Simulation summary

Formula & System & Method & Remark & Result \\
\hline
antipolar o-Hf₀.₅Zr₀.₅O₂ (001) film (Pbca, freestanding, 6 cation layers thick) & indices for lattice parameters 10.0, 5.2 and 5.1 Å, cation planes alternately Hf and Zr, ε_biaxial = +1.5%, pristine surfaces & one-shot HSE06 on r²SCAN+rVV10 orbitals and geometries & this method missed its lab check; the k-mesh can miss a band edge & depth of the bulk valence band maximum below the average of the two surface vacuum levels 9.04 eV \\
freestanding (010)-oriented ZrO₂ thin film 8 cation layers thick, cut from the ferroelectric orthorhombic Pca2_1 phase & polar c axis, optimized in-plane lattice constants, as-cut surface areas used, unpassivated & HSE06 on r²SCAN+rVV10 geometries & this method missed its lab check; the k-mesh can miss a band edge & depth of the bulk valence band maximum below the average of the two surface vacuum levels 8.43 eV \\
a free-standing (100) film of 6 cation layers cut from polar orthorhombic (Pca21) HfO2 & polar axis c, with 2 × (O added as a peroxide) on each face per 25 Å² cell & r²SCAN+rVV10 & not checked against measurements; the k-mesh can miss a band edge & ionisation energy (mean of both faces) 8.00 eV; electron affinity E_vac − EC (avg. of both sides) 4.19 eV; theoretical energy band gap (counting any surface states) 3.81 eV \\